First-principles data

At the DFT (r2SCAN) level, AgCl<sub>6</sub>LuNa<sub>2</sub> [P2<sub>1</sub>/c] shows a net magnetic moment of 0.0 μB per atom.